formula & system & functional & remark & result \\
\hline
bare α-Al₂O₃ (0001) substrate & C atom (bonded to 2 F and 2 C; one of 4 alike) of intact adsorbed octafluorocyclobutane, adsorbate coverage of 0.73 per nm² & r2SCAN ΔSCF on r2SCAN+rVV10 geometries & its lab check passed, but had no case like this; less sure, as electrons probably drifted into a level that the hole pulls down & C 1s core-level binding energy (CLBE, from the surface's pre-adsorption vacuum level, aligned to one measured peak) 297.04 eV \\
H-terminated Si(100)-(2×1) (one H per dimer atom) & C atom (in C2HF3O2; bonded to 3 F and C) of reacted CF3COOH (inserted into a surface Si-Si bond), adsorbate coverage of 0.85 per nm² & HSE06 ΔSCF on r2SCAN+rVV10 geometries & other products may be lower; less sure, as electrons probably drifted into a level that the hole pulls down & C 1s core-level binding energy (CLBE, from the surface's pre-adsorption vacuum level, aligned to one measured peak) 297.00 eV \\
α-cristobalite SiO₂(101) surface with 4.9 single silanol groups per nm² & C atom (in C7H19HfN2O; bonded to 2 H, N and C; one of 2 alike) of the adsorbed product of the step O-Hf(NEtMe)3* + MeOH → O-Hf(NEtMe)2(OMe)* + HNEtMe (earlier: Hf(NEtMe)4 binds at O-H and loses NEtMe as HNEtMe), adsorbate coverage of 0.61 per nm² & HSE06 ΔSCF on r2SCAN+rVV10 geometries & its lab check passed, but had no case like this; the product may have lower forms & C 1s core-level binding energy (CLBE, from the surface's pre-adsorption vacuum level, aligned to one measured peak) 290.58 eV \\
bare RuAl(110) & C atom (in C2H6Al; bonded to 3 H and Al) of reacted AlMe2Cl (split into C2H6Al (on Ru) and Cl (on Al and Ru)), coverage 1.00 per nm² & r2SCAN ΔSCF on r2SCAN+rVV10 geometries & its lab check passed, but had no case like this; other products may be lower & C 1s binding energy (referenced to the Fermi level, calibrated to one measured line) 283.31 eV \\
clean Ir(111) surface & C atom (in C14H17Ru; bonded to 2 H and C, and to Ir of the surface) of the adsorbed product of the step Ru(EtCp)2 → C14H17Ru* + H* (Ru(EtCp)2 dissociates at a C-H bond of an ethyl's CH3), adsorbate coverage of 0.98 per nm² & PBEsol ΔSCF on r2SCAN+rVV10 geometries & its lab check passed, but had no case like this; the product may have lower forms & C 1s binding energy (referenced to the Fermi level, calibrated to one measured line) 283.26 eV \\
OH-terminated amorphous InGaZnO₄ (6.9 OH nm⁻²) & C atom (bonded to 2 O and C) of intact adsorbed acetic acid, adsorbate coverage of 0.86 per nm² & PBEsol ΔSCF on r2SCAN+rVV10 geometries & its lab check passed, but had no case like this; one small patch, and a learned potential made the glass; the surface is metastable, as it has a lower form; less sure, as electrons probably drifted into a level that the hole pulls down & C 1s core-level binding energy (CLBE, from the surface's pre-adsorption vacuum level, aligned to one measured peak) 293.83 eV \\
hydroxylated monoclinic HfO₂(1̄11) surface (2.3 terminal OH/nm², 2.3 bridging OH/nm²) & C atom (in C8H20HfN2; bonded to 2 H, N and C; one of 4 alike) of the adsorbed product of the step O-H* + O-Hf(NEt2)3* → (O)2Hf(NEt2)2* + HNEt2 (earlier: Hf(NEt2)4 binds at O-H and loses NEt2 as HNEt2), adsorbate coverage of 0.76 per nm² & PBEsol ΔSCF on r2SCAN+rVV10 geometries & its lab check passed, but had no case like this; the product may have lower forms & C 1s core-level binding energy (CLBE, from the surface's pre-adsorption vacuum level, aligned to one measured peak) 290.10 eV \\
bare wurtzite ZnO(10-10) & C atom (in C9H24HfN3; bonded to 3 H and C; one of 3 alike) of the adsorbed product of the step Hf(NEtMe)4 → Hf(NEtMe)3* + NEtMe*, coverage 0.75 per nm² & HSE06 ΔSCF on r2SCAN+rVV10 geometries & its lab check passed, but had no case like this; the product may have lower forms & C 1s core-level binding energy (CLBE, from the surface's pre-adsorption vacuum level, aligned to one measured peak) 290.10 eV \\